DFT results

Formula, Space group, Method, Result
Ta2Se, P4/nmm, optB86b-vdW, heat of formation -0.5 eV per atom
Lu2Pt, No. 62, r²SCAN, density 13.06 g/cm^3; energy relative to competing phases -57 meV atom⁻¹; atomization energy per atom 5.83 eV per atom; Fermi-level density of states 0.80 per eV per atom